First-principles data

At the PBE level, SnWO$_{5}$ in Pm (biaxially strained by +0.75% in the (010) plane) (remark: doubtful) shows a CBM effective mass of 0.68 m_0.
According to GLLB-SC, Si$_{3}$GeO$_{8}$ in Pmmm (+1.5% uniaxial deformation along [100]) has a CBM effective mass of 0.47 m_0.
At the LDA (VWN) level, AgLaNCl in R3m shows a CBM effective mass of 0.37 m_0.
At the PBEsol level, ZrGeSi2O8 in C2/m (+2.4% biaxial strain in the (001) plane, other dimensions held) shows a CBM effective mass of 0.38 m_0.
According to PBEsol, Ag$_{2}$TaNbO$_{6}$ in R3 (biaxially strained by +2.4% in the (0001) plane) (remark: doubtful) has a CBM effective mass of 0.73 m_0.
According to r²SCAN, NaMnBi in P4/nmm has a CBM effective mass of 1.00 m_0.
At the r²SCAN level, K2TaSbO6 in Fm-3m shows a CBM effective mass of 0.35 m_0.
At the PBE level, rock-salt calcium selenide (+1.5% uniaxial deformation along [110]) (remark: doubtful) shows a CBM effective mass of 0.41 m_0.
According to revPBE, GaAlP$_{2}$ in P-4m2 (biaxially strained by -0.5% in the (001) plane) has a CBM effective mass of 0.48 m_0.
According to PBEsol, NaLaHfSnO$_{6}$ in I-4 (+0.8% uniaxial deformation along [110]) has a CBM effective mass of 0.59 m_0.
According to PBEsol+D3, Ba$_{3}$AsPO$_{8}$ in R3m (+4.5% uniaxial deformation along [0001]) has a CBM effective mass of 0.48 m_0.
At the PBE level, In3GaS4 in I-42m (remark: doubtful: the gap is so narrow that the bands may be inverted) shows a CBM effective mass of 0.35 m_0.
According to PBE+D3(BJ), Mo2S3Se in P3m1 (+2.4% shear strain between [11-20] and [0001]) (remark: doubtful) has a CBM effective mass of 0.57 m_0.
At the PW91 level, Cd$_{3}$MgSn$_{2}$O$_{8}$ in Pm (biaxially strained by -2% in the (100) plane) shows a CBM effective mass of 0.18 m_0.
At the PBE level, In$_{4}$Ga$_{3}$ScN$_{8}$ in Pm shows a CBM effective mass of 0.09 m_0.
At the PBE level, a nanosheet of AgP$_{2}$BiSe$_{6}$ (+1.5% in-plane biaxial strain) shows a CBM effective mass of 0.22 m_0.
According to PBEsol, Pb$_{3}$Zr$_{2}$O$_{7}$ in I4/mmm (at a pressure of 3 GPa) has a CBM effective mass of 0.40 m_0.
According to PBEsol, Sb$_{3}$N$_{5}$ in Cmcm (-1.2% uniaxial deformation along [001]) has a CBM effective mass of 0.11 m_0.
At the PBE level, ZrSiC$_{2}$ in P6$_{3}$mc (biaxially strained by +1.5% in the (0001) plane) shows a CBM effective mass of 0.52 m_0.
At the r²SCAN level, PbBi$_{2}$TiO$_{6}$ in R3 (remark: doubtful) shows a CBM effective mass of 0.82 m_0.
At the vdW-DF-cx level, Cu$_{4}$In$_{3}$AlO$_{8}$ in C2/m shows a CBM effective mass of 0.47 m_0.
According to r²SCAN, 3R-molybdenum disulphide in R3m (biaxially strained by +0.5% in the (0001) plane) has a CBM effective mass of 0.64 m_0. Experimentally, MoS2 (P63/mmc) has an electron mass of 0.85 m_e (approximate, electron-doped surface layer, density of order 1e13 cm-2, ARPES).
According to vdW-DF, Pb$_{2}$HfTiO$_{6}$ in Pmm2 (remark: doubtful) has a CBM effective mass of 1.24 m_0.
At the r²SCAN level, ilmenite sodium antimonate ((0001) biaxial strain, ε$_{∥}$ = +1%, ε$_{⊥}$ = 0) shows a CBM effective mass of 0.40 m_0.
According to revTPSS, ScAlN$_{2}$ in P-4m2 has a CBM effective mass of 0.60 m_0.
At the PBEsol level, Y$_{2}$GaAlO$_{6}$ in P-6m2 shows a CBM effective mass of 0.44 m_0.
According to PBE, ScTaO4 in I-4m2 has a CBM effective mass of 0.49 m_0.
According to r²SCAN, GeSi$_{11}$ in C2 (remark: doubtful) has a CBM effective mass of 0.28 m_0.
At the PBE level, InSc$_{4}$Al$_{2}$N$_{7}$ in I4mm (remark: doubtful: the gap is so narrow that the bands may be inverted) shows a CBM effective mass of 0.26 m_0.
According to PBE, Na$_{2}$In$_{2}$S$_{3}$ in C2/m has a CBM effective mass of 0.25 m_0.
According to PBEsol, Pb$_{2}$ZrSnO$_{6}$ in Pmm2 (biaxially strained by +2.4% in the (010) plane) has a CBM effective mass of 0.51 m_0.
At the WC level, a nanosheet of ZrSn$_{3}$S$_{8}$ shows a CBM effective mass of 0.34 m_0.